[DFT (r2SCAN)] amorphous phase of In-Ga-Zn-O with 1:4:1 cation stoichiometry, O atom (bonded to 2 Ga and 1 Zn; 3.29 Å from the defect) at interstitial H (charge -1; as a hydroxyl; nearest metals Ga at 2.4 Å, Ga at 2.5 Å, Ga at 2.6 Å, Ga at 3.0 Å and In at 3.1 Å) (remark: such values missed their lab check; a learned potential made the glass; metals trap two of the electrons, and in HSE06 such forms are almost never as stable as charge +1): oxygen-17 quadrupolar coupling C_Q = -3.57 MHz, electric field gradient asymmetry parameter = 0.47
[hybrid DFT (HSE06)] ZrSiO4 (I41/amd), missing O atom, net spin 1 μB at charge -1 and 0 μB at charge -2, in a metastable form at charge -1 (remark: the spin is unsure): ε(1-/2-) − E_v = 5.92 eV, E_c − ε(1-/2-) = 0.54 eV
[LAK with a full core hole on r2SCAN geometries] am-InGaZnO4, O atom (of a hydroxyl; neighbours In at 2.05 Å (which has 6 O), In at 2.12 Å (6 O); H at 0.978 Å; 0.98 Å from the defect) at interstitial H (charge +1; as a hydroxyl; nearest metals Ga at 2.3 Å, In at 2.5 Å, Zn at 2.5 Å, In at 2.8 Å and In at 3.4 Å), 1 eV broadening, energy scale calibrated to ZnO's measured peak (remark: such values missed their lab check; a learned potential made the glass; includes a lasting rearrangement of the glass): oxygen K-edge XAS onset (0.25 Mb cross-section threshold) = 533.46 eV, intensity-weighted mean energy of the O K-edge absorption (528–548 eV) = 539.51 eV, O K-edge NEXAFS peak position (1st of 2) = 535.8 eV, hν at the 2nd of 2 O K-edge absorption maxima = 539.9 eV
[r2SCAN+rVV10] bare Mo(110), band of the symmetric C-H stretch of CH3 bonded to C (2 modes per cell) at the reacting site after the step Ru(dmbd)(CO)3 → Ru(dmbd)(CO)2* + CO* (dmbd = 2,3-dimethylbutadiene), 1.1 nm² cell (remark: not checked against measurements; the product may have lower forms): surface-normal component of the infrared intensity per cell = 9.8 km/mol
[DFT (r2SCAN)] amorphous phase of In-Ga-Zn-O with 1:3:2 cation stoichiometry, O atom (neighbours Zn at 1.93 Å (which has 4 O), Zn at 1.96 Å (4 O), Ga at 2.00 Å (5 O), Ga at 2.08 Å (5 O); 2.51 Å from the defect) at interstitial H (charge -1; as H on metal; nearest metals Ga at 1.6 Å, Zn at 2.3 Å, Zn at 2.4 Å, Ga at 2.7 Å and Zn at 3.1 Å) (remark: not checked against measurements; a learned potential made the glass; usually not the lowest form at this charge; without the cell's charged background, about 0.2 eV higher per unit of positive charge; with the core hole its sign may differ): initial-state O 1s core-level shift (CLS) from the mean O binding energy in the defect-free film = -0.23 eV, initial-state O 1s core-level binding energy shift relative to the same atom in the defect-free structure = -0.53 eV
[r2SCAN on HSE06 geometries] beta-Ga2O3, F-Be pair (F_{O}–Be_{Ga}), charge +1, spin 1/2, on the Ga site with 4 O at a mean 1.84 Å and the O site with 3 Ga at a mean 1.91 Å, about C1 symmetry, nucleus: O with 3 Ga at 1.87 to 1.99 Å, 2.43 Å from the atom with the most spin: ¹⁷O quadrupole coupling constant = 1.13 MHz, integrated spin magnetization in the atom's Voronoi volume = 0.237 electrons
[DFT (r2SCAN)] Al7BN8 (Cm), Ni replacing B, an ordered alloy: nearest-neighbour distance d_NN of Ni (neighbour: N), charge +1 = 1.90 Å, Ni dopant offset from the lattice site at q = +1 = 0.09 Å, nearest-neighbour distance d_NN of Ni (neighbour: N), charge 0 = 1.94 Å, Ni dopant offset from the lattice site at q = 0 = 0.07 Å, nearest-neighbour distance d_NN of Ni (neighbour: N), charge -1 = 2.03 Å, Ni dopant offset from the lattice site at q = -1 = 0.13 Å
[r2SCAN+rVV10] amorphous GeSe2, reaction Ge-Se + HCl → Ge-Cl + H-Se of one molecule with one Ge-Se bond, at one 2.5 Å bond picked for a low transition state, with the attacked Ge bonded to 3 Se, and the leaving Se to 2 Ge at an angle of 93° to the bond, before the molecule comes (remark: a learned potential made the glass): atoms-in-molecules (AIM) charge on the Ge undergoing attack = 0.70 e, QTAIM charge of the leaving Se atom = -0.56 e
[hybrid DFT (HSE06)] HfZrO4 (Pc), C on O's site next to Y on Zr's site, polar orthorhombic phase, Hf and Zr in alternate (001) planes, charge +2, spin 1/2, on the O site with 2 Hf and 2 Zr at a mean 2.19 Å, about C1 symmetry, nucleus: O with 1 C at 1.38 Å, 2 Zr at 2.16 to 2.50 Å and 1 Hf at 2.30 Å, 1.38 Å from the atom with the most spin: PAW-sphere p spin population of the atom = 0.062 electrons
[DFT (PBEsol)] ZrO2:(Sr,Nb) in the polar Pca2₁ phase, on 6.25% and 12.5% of cation sites respectively, stress-free, one quasi-random Zr26Nb4Sr2O64 cell, lowest unconstrained path found for polarization reversal in 32 formula units (remark: not checked against measurements): polarisation switching barrier = 13.5 meV per formula unit
[transition-state theory with Eckart tunneling on ωB97M-V//ωB97X-D3(BJ)] gas-phase addition Mo((CH3)3CN)2Cl2 + HI → Mo((CH3)3CNH)((CH3)3CN)Cl2I (remark: not checked against measurements; may be far slower at low pressure): log10(k_∞/cm³ molecule⁻¹ s⁻¹) at 100 °C = -15.9, log10(k_∞/cm³ molecule⁻¹ s⁻¹) at 200 °C = -15.5, log10(k_∞/cm³ molecule⁻¹ s⁻¹) at 300 °C = -15.1, log10(k_∞/cm³ molecule⁻¹ s⁻¹) at 400 °C = -14.9
[optB88-vdW on rev-vdW-DF2 geometries] bare Ag(111), ordered monolayer of the phosphonic acid C6H7O3P (R-PO(OH)2 → RPO3H* + ½ H2, R = phenyl), 4.63 molecules per nm², 2 per cell (remark: not checked against measurements): ΔE_rxn per molecule (vs uncoated surface + gas, negative if favourable) = -1.77 eV
[DFT (r2SCAN)] zinc substituted for titanium at the (113) twin boundary in C54-structured TiSi2, one solute atom per 0.72 nm², with a the shortest axis and c the longest (remark: not checked against measurements): segregation energy at the most stable site, relative to a substitutional site in bulk TiSi2 (negative = favorable segregation) = -1.73 eV
[optB88-vdW//rev-vdW-DF2] surface reaction TiBr4* + H* ⟶ TiBr3* + HBr* over Al-terminated Al3Ti(110) with 17.1 nm⁻² of preadsorbed H, 1.4 nm² cell (remark: the same calculation in rev-vdW-DF2 missed its lab check on clean surfaces' barriers; the barrier may be too high, as the path starts above the reactants' lowest state; the layer rearranges into a higher form than its reference, and a lower one may exist; the search may have missed a lower arrangement of the layer; it binds differently on the clean surface; the clean surface's value is doubtful): ΔE_TS relative to the clean surface (gas-phase reference for both) = 1.71 eV
[rev-vdW-DF2 on r2SCAN+rVV10 geometries] GeS2 in non-crystalline form, one CO2 molecule, at one cell's bottleneck, centred 1.87 Å from the nearest atom of the undisturbed glass, closest contact O to S 2.87 Å (remark: not checked against measurements; a learned potential made the glass; a structure isn't fully relaxed): percolation barrier for diffusion through the glass, measured from the deepest site = 0.75 eV
[BEEF-vdW on rescaled rev-vdW-DF2 geometries] outward O diffusion at the Si-terminated h-MoSi2(10-11) surface, the most weakly bound atom of an adsorbed layer of 5.6 O atoms/nm² (4 per cell), with the others left on the surface, from its most stable site 2.15 to 4.3 Å deep to that up to 2.15 Å deep (remark: not checked against measurements; not the effective barrier, as the route passes a lower minimum that would trap the atom): energy of the saddle point relative to the starting site, without zero-point energy = 0.26 eV
[harmonic transition-state theory on RPBE//rev-vdW-DF2] dissociation of adsorbed Al(CH3CH(CH2)CH3)3Cl into adsorbed Al(CH3CH(CH2)CH3)3 and adsorbed Cl on Al-terminated D0₂₃-ZrAl3(110) (remark: a reactant or product has no intact minimum): log10 k_fwd (s⁻¹) at 200 °C = 8.1, log10 k_fwd (s⁻¹) at 300 °C = 9.0, log10 k_fwd (s⁻¹) at 400 °C = 9.6
[PBEsol on HSE06 geometries] theta-Al2O3 (C2/m), vacancy-N pair (v_{Al}–N_{O}), charge +3, spin 1/2, on the Al site with 4 O at a mean 1.77 Å and the O site with 3 Al at a mean 1.83 Å, about Cs symmetry, nucleus: Al with 4 O at 1.74 to 1.89 Å, 2.86 Å from the atom with the most spin, mean of 2 alike: ²⁷Al C_Q = 16.0 MHz, integrated spin magnetization in the atom's Voronoi volume = 0.002 electrons
[r2SCAN+rVV10] unsupported (010) nanosheet comprising 6 cationic layers of orthorhombic Pca21-HfO2, polar axis c, 2×1 cell, bare, doped with 1 Al for Hf and 1 interstitial H per 53 Å² cell, dopants in the middle layers (remark: not checked against measurements; the k-mesh can miss a band edge): IE on the side of the slab with the higher vacuum level before doping = 7.65 eV, IP (face with the lower vacuum level prior to doping) = 8.17 eV, electron affinity of the surface that had the higher vacuum level before doping = 3.97 eV, EA of the face with the lower vacuum level before doping = 4.49 eV, calculated electronic band gap (counting any surface states) = 3.68 eV
[hybrid DFT (HSE06)] N-Si2 dangling bond near the polar GaN/Si3N4 interfaces, 3.3 Å into the amorphous Si3N4 from interface 2, the N face, (000-1), of GaN against Si3N4, total charge 0, reaction: N• + H2 → N-H + H (remark: one path at one site in one model; not checked against measurements): reaction energy for infinitely separated reactants and products = 0.11 eV
[rev-vdW-DF2] reaction Co(iPr-dad)2* → Co(CH3CH(CH3)NCHCNCH(CH3)CH3)(iPr-dad)* + H* on Co/Si-terminated CoSi(100) precovered with 10.2 H per nm², 1.56 nm² cell, iPr-dad: 1,4-diisopropyl-1,4-diazabutadiene: d(C–H) at the transition state for the bond being cleaved = 1.73 Å, imaginary frequency of the transition state (magnitude, rigid slab) = 602 1/cm, net adsorbate charge at the transition state from Bader analysis = 0.15 e, ZPE correction to the forward barrier = -0.17 eV
[hybrid DFT (HSE06)] zinc-blende BP, Pt replacing B, with the pure elements as reservoirs (remark: a hybrid suits this metal reservoir poorly; not checked against measurements): energy of defect formation with the Fermi level at the gap centre = 3.49 eV, equilibrium charge state for a mid-gap Fermi level = 0.00 e, charge-state +1 formation energy (E_F at the VB maximum) = 2.71 eV, charge-state 0 formation energy (E_F at the VB maximum) = 3.49 eV, charge-state -1 formation energy (E_F at the VB maximum) = 5.05 eV
[hybrid DFT (HSE06)] beta-Si3N4, Si-Al pair (Si_{N}–Al_{Si}), on the N site with 3 Si neighbours at a mean 1.73 Å, net spin 0 μB at charge 0 and 1 μB at charge -1, in a metastable form at charge -1 (remark: one charge is never the lowest (negative U); the pair isn't bound at some charges; such values missed their lab check): Franck–Condon relaxation energy in charge state 0 after a vertical transition from charge state -1 = 1.25 eV, Huang–Rhys factor S for relaxation in charge state 0 from the geometry of charge state -1 = 22, effective phonon energy ħΩ in charge state 0, along the 0/-1 configuration coordinate = 51 meV, Franck–Condon relaxation energy in charge state -1 after a vertical transition from charge state 0 = 1.31 eV, Huang–Rhys factor S for relaxation in charge state -1 from the geometry of charge state 0 = 41, effective phonon energy ħΩ in charge state -1, along the 0/-1 configuration coordinate = 28 meV
[r2SCAN+rVV10] RuAl(110) with 9.0 F per nm² on its terrace, etch step *RuF3 + *F → RuF4(g) (the Ru is an adatom, and takes F from the terrace), 1.00 nm² cell (remark: other bonds change too; r2SCAN+rVV10's magnetism here may be an artefact; the saddle may be that of another motion): transition-state Bader charge of the reacting F atom = -0.87 e
[rev-vdW-DF2] hydroxylated monoclinic HfO2(-111) slab carrying 2.3 bridging and 2.3 terminal OH groups per square nanometer, band of the bend of OH bonded to two Hf (the highest in wavenumber of 3 such; one mode per cell) at the reacting site after the step O-H* + HfBr4 → O-HfBr3* + HBr, 1.3 nm² cell (remark: such values missed their lab check in r2SCAN+rVV10; the product may have lower forms): harmonic wavenumber = 1080 1/cm
[rev-vdW-DF2] reaction Ru(PhEt)(chd)* → Ru(chd)* + PhEt* on Ru(10-15) precovered with 5.9 O per nm², 1.69 nm² cell, PhEt: ethylbenzene, chd: 1,3-cyclohexadiene (remark: this method missed its lab check on clean surfaces' barriers; the layer rearranges into a higher form than its reference, and a lower one may exist; the search may have missed a lower arrangement of the layer; the clean surface's value is doubtful; the top lies below the separated reactants or products): ΔE_TS relative to the clean surface (gas-phase reference for both) = 2.10 eV
[hybrid DFT (HSE06)] 4H-SiC (P63mc), Ti-Mg pair (Ti_{Si}–Mg_{Si}), in its lowest form at each charge (remark: not checked against measurements): change in defect formation energy at -1.5% volumetric strain under hydrostatic deformation, charge state -1, Fermi level at the VBM = 283 meV, change in defect formation energy at +1.5% volumetric strain under hydrostatic deformation, charge state -1, Fermi level at the VBM = -280 meV, strain-induced shift in formation energy under -2% in-plane biaxial strain on (001), q = -1, E_F = E_VBM = 548 meV, strain-induced shift in formation energy under +2% in-plane biaxial strain on (001), q = -1, E_F = E_VBM = -802 meV, formation energy at -1% strain under [100] uniaxial stress relative to the unstrained crystal, charge state -1, energetically most favourable orientation, Fermi level at the valence band maximum = 22 meV, formation energy at +1% strain under [100] uniaxial stress relative to the unstrained crystal, charge state -1, energetically most favourable orientation, Fermi level at the valence band maximum = -222 meV
[r2SCAN+rVV10] Pd_3 cluster on TiN(111) with F at 100% of the next-layer N sites, lowest form found, unreacted with the surface (remark: this method missed its lab check; rests on an intact structure that is metastable against reacting with the surface; an idealized termination): binding energy per atom relative to isolated adatoms (positive = bound) = 0.61 eV, adatom detachment energy (one atom, final state an isolated adatom) = 1.97 eV, E_b/n relative to isolated gas-phase atoms (positive = bound) = 1.72 eV
[HSE06 on r2SCAN+rVV10 geometries] ZrO2 (polar orthorhombic Pca2₁) doped with Be on 3.12% of the cation sublattice and charge-balanced by vacancies on 1.56% of O sites, clamped to the polar phase's (111) plane at +2% biaxial strain, in its own lowest orientation, one quasi-random Zr31BeO63 cell (remark: not checked against measurements): energy relative to the polar orthorhombic Pca2_1 film = -0.2 meV per formula unit
[hybrid DFT (HSE06)] ordered Sc0.125Al0.875N (Cm), Ir replacing Al, an ordered alloy, on the 2a site with 4 N neighbours at a mean 1.91 Å: emission bandwidth at 300 K for electron capture by a center of charge +1 = 0.60 eV
[r2SCAN on HSE06 geometries] hexagonal La2O3 (P-3m1), N on O's site next to Si on La's site, charge -1, spin 1/2, on the O site with 4 La at a mean 2.39 Å, about C1 symmetry, nucleus: La with 7 O at 2.32 to 2.79 Å, 3.86 Å from the atom with the most spin (remark: this charge is never the stable one; the cell is far too small for this state): integrated spin magnetization in the atom's Voronoi volume = 0.007 electrons
[LAK on r2SCAN geometries] amorphous Ga-Zn oxide (Ga:Zn = 2:1), Zn atom (bonded to 4 O; 3.99 Å from the defect) at interstitial H (charge -1; as H on metal; nearest metals Zn at 1.7 Å, Ga at 1.7 Å, Ga at 3.2 Å, Ga at 3.3 Å and Ga at 3.4 Å) (remark: such values missed their lab check; a learned potential made the glass; usually not the lowest form at this charge; includes a lasting rearrangement of the glass): C_Q(⁶⁷Zn) = 21.1 MHz